Calculated properties

diffusion Monte Carlo on cohesion (with LDA's fixed nodes) gives antifluorite Rb2Se a cohesive energy by diffusion Monte Carlo of 2.67 eV per atom. As measured, Rb2Se (Fm-3m) has a cohesive energy of 2.78 eV per atom (heats of formation). DFT (r2SCAN) predicts that NiV9O15 (space group P-1) (remark: the magnetic order is undecided) has a net moment of 0.60 μB per atom. DFT (r2SCAN) predicts that the (112) surface of Nd2ThSi4 (space group Immm) has a work function of 3.47 eV. DFT (r2SCAN) predicts that Cr2TiS4 (space group C2/m) has an energy of formation of -1.22 eV per atom. DFT (r2SCAN) gives the (1 1 1) surface plane of nickel germanide (Ni5Ge) (space group Cmme, no. 67) a work function of 4.56 eV. DFT (r2SCAN) predicts that A15 V3As (space group Pm-3n) has a bulk modulus of 208 GPa. DFT (r2SCAN) predicts that strontium bismuth iridium oxide (Sr2BiIrO6) (space group R-3, no. 148) has a density of 7.81 g/cm³, an energy above competing phases of 52 meV/atom and a cohesive energy of 4.90 eV/atom. DFT (r2SCAN) predicts that LiP3Si2(1 3 -3) surface (space group Cc, no. 9) has a surface energy of 0.85 J/m². derived from r2SCAN and from the RPA on formation and cohesion (on r2SCAN's orbitals) predicts that palladium sulfide (Pd3S8) (space group R-3, no. 148) has an excess of the RPA's formation energy over the functional's of 0.055 eV per atom. DFT (r2SCAN) predicts that 211 MAX phase AlCHf2 has a shear modulus of 114 GPa and a Young's modulus of 271 GPa. r2SCAN+U gives strontium copper manganese oxide (SrCu3Mn4O12) (space group Im-3, no. 204) a largest atomic moment of 2.61 μB, a magnetisation of 0.55 T and a lead of parallel spins over the best other order of -60 meV per magnetic atom. hybrid DFT (HSE06) gives strontium aluminum arsenide (Sr3Al2As4) (space group C2/c, no. 15) a calculated least direct gap of 1.78 eV and a calculated band gap with spin-orbit coupling of 1.74 eV.